DFT results

We ran r²SCAN+SOC on Au₃AgSn₃ [R3̄] (remark: doubtful: it includes the strain energy of another functional's geometry) and found that its ΔHf is -0.06 eV/atom. When scheelite ZrGeO₄ is calculated with LAK (remark: doubtful: it includes the strain energy of another functional's geometry), the ΔHf is -2.85 eV/atom. We ran r²SCAN on Ru₂RhCo₂Al₅ [Pm] and found that its ΔHf is -0.77 eV/atom. We ran OFR2 on CdIn₄Sn₄ [Cm] and found that its ΔHf is 0.08 eV/atom. When Ag₄CuAuN₂Te₈ [P4̄] is calculated with PET-MAD-S 1.6 (machine-learned potential), the ΔHf is 0.30 eV/atom. When ZrTi3Ta2Ge4 [Amm2] is calculated with MS2 (remark: doubtful: it includes the strain energy of another functional's geometry), the ΔHf is -0.69 eV/atom. When K₂LaO₆At [Fm3̄m] is calculated with HSE, the ΔHf is -1.67 eV/atom. We ran HSE on Sr₂AuIn₃ [Cm] (remark: doubtful: it includes the strain energy of another functional's geometry) and found that its ΔHf is -0.59 eV/atom. We ran r²SCAN on Y₂PdPtGa₄Al₈ [I4/mmm] and found that its ΔHf is -0.66 eV/atom. When CdSnAsSb [R3m] is calculated with MS-PBEl (remark: doubtful: it includes the strain energy of another functional's geometry), the ΔHf is -0.05 eV/atom. We ran GGA-PBEsol on AgRh₃NiPt₄ [Fmm2] and found that its ΔHf is 0.07 eV/atom. When SrGaBi [Pnma] is calculated with rev-vdW-DF2 (remark: doubtful: it includes the strain energy of another functional's geometry), the ΔHf is -0.55 eV/atom. We ran LDA on TiCu₂Ni₃ [Imm2] and found that its ΔHf is -0.16 eV/atom. When an ultrathin sheet of HfPtS₄ [C2/m] (1 layer thick) is calculated with r²SCAN+D3(BJ), the ΔHf is -1.09 eV/atom. We ran HSE on LaYGeSe [R3m] (remark: doubtful: it includes the strain energy of another functional's geometry) and found that its ΔHf is -1.61 eV/atom. We ran PET-OMat-S (machine-learned potential) on NiCu₄Al₅ [P4/mmm] and found that its ΔHf is -0.28 eV/atom.